Simulation summary

HISS gives near-interfacial H_i defect in an a-HfO$_2$/a-Al$_2$O$_3$ stack (0.8 Å deep in the amorphous Al$_2$O$_3$ measured from interface #2, number of bonds: 1 to O for charge +1 e, 2 to Hf for charge -1 e) (remark: one site in one model; a metastable level in HSE06; the H stays a proton, with its electrons on the stack's own atoms; a charge may be bound only by the small cell; its depth differs with its charge; the same calculation in HSE06 missed its lab check) a transition level above valence band of amorphous HfO2 (+1/0) of 5.51 eV.
DFT (r2SCAN) gives near-interfacial H_i defect in an a-HfO$_2$/a-SiO$_2$ stack (0.8 Å deep in the amorphous SiO$_2$ measured from interface #1, number of bonds: 1 to O for charge +1 e, 1 to Hf for charge -1 e) (remark: one site in one model; a metastable level in HSE06; the H stays a proton, with its electrons on the stack's own atoms; not converged with the cell's size; the same calculation in HSE06 missed its lab check) a transition level above valence band of amorphous HfO2 (+1/0) of 4.09 eV.